Calculated properties

PuFeH₄ (Cmcm) / r2SCAN meta-GGA / calculated VBM–CBM gap 0.0 eV
La2PdPt3Sb4 (P-4m2) / HSE06 hybrid DFT / calculated VBM–CBM gap 0.0 eV